First-principles data

C6H8AgBF4N4 (space group P-1) by r²SCAN+rVV10 -> 4d orbital population per Ag atom (occupied states) 9.8, occupied Ag 4d band center relative to the valence band maximum -2.17 eV, 2p orbital population per B atom (occupied states) 0.8, occupied B 2p band center relative to the valence band maximum -7.42 eV, 2p orbital population per C atom (occupied states) 2.9, occupied C 2p band center relative to the valence band maximum -5.22 eV
Zn3Mn2Si4O14 (space group C2/c) by r²SCAN+U shifted to the HSE06 gap -> refractive index at 589 nm nearly normal to the bc plane 1.80, refractive index along the b axis at 589 nm 1.81, refractive index at 589 nm at 7° to the c axis 1.85
MgBeTe2 (space group P-4m2) by r²SCAN+rVV10 shifted to the HSE06 gap -> index of refraction at 589 nm for light polarized perpendicular to the c-axis 2.59, real part of the refractive index for E ∥ c at 589 nm 2.60
Mg2PdIn5 (space group Cmcm) by r2SCAN -> ρλ figure of merit along the worst transport axis 25.5 ×10⁻¹⁶ Ω m²
VWMo2 (space group P4/mmm) by r2SCAN -> electric field gradient Vzz at V -0.01 ×10²¹ V/m², electric field gradient Vzz at Mo -2.10 ×10²¹ V/m², η of the EFG at Mo 0.75, unsigned quadrupole coupling constant (QCC) of Mo 1.12 MHz, highest NQR transition frequency for Mo 0.309 MHz
Sr2Cu4SnSb3 (space group P-4m2) by r2SCAN -> bare conduction-electron plasma energy Ep 3.31 eV, smallest principal Drude plasma energy ħω_p 2.27 eV, lowest plasmon excitation energy 13.26 eV, absorptance averaged over the solar spectrum in the opaque limit 48 %, luminous transmittance of a 10 nm thick film 37 %, width of the photon-energy range with hyperbolic dispersion 0.19 eV
SrCaAu3 (space group Cmcm) by r2SCAN -> imaginary dielectric function ε2 (interband only) at 0.5 eV 56, imaginary dielectric function ε2 (interband only) at 0.75 eV 21, imaginary dielectric function ε2 (interband only) at 1 eV 13, imaginary dielectric function ε2 (interband only) at 1.25 eV 13, imaginary dielectric function ε2 (interband only) at 1.5 eV 18, imaginary dielectric function ε2 (interband only) at 2 eV 10
LaRh2GaSb (space group P4/nmm) by r2SCAN -> NN Rh–Ga separation 2.51 Å, NN Rh–Sb separation 2.59 Å, NN La–Ga separation 3.34 Å
KTiPSe5 (space group C2/m) by r²SCAN+rVV10 -> me*[010] 0.65 mₑ, electron m* (∥ a) 4.3 mₑ, electron effective mass perpendicular to the ab plane 44 mₑ
Ba8P3NCl4 (space group R-3m) by r²SCAN+rVV10 shifted to the HSE06 gap -> index of refraction at 589 nm for light polarized perpendicular to the c-axis 2.67, real part of the refractive index for E ∥ c at 589 nm 2.57
SrB2O2(OH)4 (space group C2/c) by r2SCAN -> 1s orbital population per H atom (occupied states) 0.4, occupied H 1s band center relative to the valence band maximum -5.84 eV, 2p orbital population per B atom (occupied states) 1.1, occupied B 2p band center relative to the valence band maximum -5.09 eV, 2p orbital population per O atom (occupied states) 5.0, occupied O 2p band center relative to the valence band maximum -2.69 eV
EuPdAt4O12 (space group C2) by r2SCAN -> calculated Eg 0.00 eV
Ba6RhPdAu (space group P-31c) by r2SCAN -> DOS(EF) 0.60 per eV per atom
Sr2MgIr4Sb3 (space group P-4m2) by r2SCAN -> imaginary dielectric function ε2 (interband only) at 0.5 eV 45, imaginary dielectric function ε2 (interband only) at 0.75 eV 35, imaginary dielectric function ε2 (interband only) at 1 eV 33, imaginary dielectric function ε2 (interband only) at 1.25 eV 22, imaginary dielectric function ε2 (interband only) at 1.5 eV 16, imaginary dielectric function ε2 (interband only) at 2 eV 16
Ba3SnI8 (space group C222) by r²SCAN+rVV10 -> electric field gradient Vzz at Sn -0.73 ×10²¹ V/m², η of the EFG at Sn 0.05
Y4PdSi3 (space group Pmm2) by r2SCAN -> shortest Si–Si bond length 2.50 Å, NN Pd–Si separation 2.58 Å, NN Y–Pd separation 2.95 Å, NN Y–Si separation 2.96 Å